Computed values

compound	symmetry	case	functional	remark	result
SrCeGd11Cu3O24	No. 1	(01-1) surface plane	r²SCAN	may be polar	surface energy γ 0.91 J/m^2
Zn8Ti6V6N9	P-3	-	r²SCAN	-	net magnetization 0.00 μ_B/atom
K2PtC2	No. 164	(10-10) surface plane, slab: large	the study of adsorption in HSE06+D4 (starting from r2SCAN's structures)	-	hydrogen adsorption energy E_ads at the HSE06-D4 level 0.52 eV
Ba4GaON3	No. 61	-	r²SCAN	-	net magnetization 0.00 μ_B/atom
ScZr2Pd2	No. 139	-	r²SCAN	-	energy relative to competing phases 6 meV/atom; DOS at the Fermi level 0.60 per eV per atom
Tb6Pt4Sn3	No. 140	-	r²SCAN	-	mass per unit volume 11.03 g/cm³; DOS at the Fermi level 0.66 per eV per atom
AcCuBi2	No. 139	-	r2SCAN+rVV10	-	net magnetization 0.00 μ_B/atom
CmTi2O6	C2/m	-	r²SCAN	-	bulk modulus K 142 GPa
BaDyAgSe3	No. 63	-	r²SCAN	-	mass per unit volume 6.58 g/cm³; energy relative to competing phases -21 meV/atom
Rb2SrTaO3N	No. 7	-	r2SCAN+rVV10	-	formation energy -2.19 eV/atom
Rh2CuGa4	No. 160	(01-18) surface plane	r²SCAN	-	surface energy γ 1.23 J/m^2
ZrInAl2	No. 139	-	r²SCAN	-	net magnetization 0.00 μ_B/atom